We ran r2SCAN+rVV10 on Sr5GeBi2 (space group #62) and found that its ΔE_f is -0.98 eV per atom.
We ran r²SCAN on Ru3SrBa4O12 (space group #186) and found that its N_v at 300 K is 1.5e+20 cm⁻³, its splitting between the top valence band and the next same-spin band is 0.00 eV and its energy separation between the spin-up and spin-down valence-band maxima is 0.20 eV.
We ran r²SCAN on Sc2Fe3Ge (space group P63/mmc) and found that its −ε′/ε″ (633 nm) is 0.07, its total solar absorptance of an opaque surface is 42 %, its luminous transmittance T_lum for a 10 nm thin film is 21 %, its hyperbolic spectral bandwidth Δ(ħω) is 0.00 eV and its average imaginary part of the interband relative permittivity (800–2500 nm) is 42.
When RhRb2Cl6 (space group #225) is calculated with r2SCAN+rVV10, the nearest-neighbour bond length d(Rh–Cl) is 2.32 Å and the nearest-neighbour bond length d(Rb–Cl) is 3.45 Å.
When SrCoOsO6 (space group P312) is calculated with r2SCAN+U, the ab-plane hole mass is 14 m_0 and the hole eff. mass (c direction) is 13 m_0.
We ran r²SCAN on Ni6S5 (space group #36) and found that its density of electronic states at ε_F is 0.48 per eV per atom.
We ran r²SCAN on CeAu4Cd2 (space group I4/mmm) and found that its mean Bader atomic volume of cerium is 20.5 Å^3, its mean Bader atomic volume of gold is 22.5 Å^3 and its mean Bader atomic volume of cadmium is 16.5 Å^3.
When Na2ThNpN4 (space group P2/m) is calculated with HSE06, the calculated band gap is 1.96 eV.
When AlAuTi (space group #194) is calculated with r²SCAN, the average spin moment per Ti atom including induced moments is 0.96 μ_B.
We ran r²SCAN on Ag2La (space group #74) and found that its imaginary dielectric function ε_2 (interband only) at 3 eV is 6.5 and its imaginary dielectric function ε_2 (interband only) at 5 eV is 5.8.
When AcNi3Cu2 (space group P6/mmm) is calculated with r²SCAN, the Cu 3d orbital occupancy per atom is 9.7 and the Cu 3d-band center vs. E_F (occupied states) is -3.25 eV.
We ran HSE06 on Gd4C2Cl3 (space group #62) and found that its calculated band gap is 0.00 eV.